{"compound": "Mg4La2AuAg(110)", "space_group": "Amm2", "system": "slab thickness = 9.9 Å", "method": "r²SCAN+SOC", "theoretical band gap [eV]": 0.0}
{"compound": "HfNbAg2Ge4", "space_group": "Imma", "method": "r²SCAN+D3(BJ)-ATM", "remark": "doubtful: it includes the strain energy of another functional's geometry", "E_form [eV per atom]": -0.2}